compound; symmetry; case; method; ionization potential (IP) [eV]
anatase-type ZrO2; I41/amd; (110) surface, 4.2 Å film; HSE06@PBE; 6.52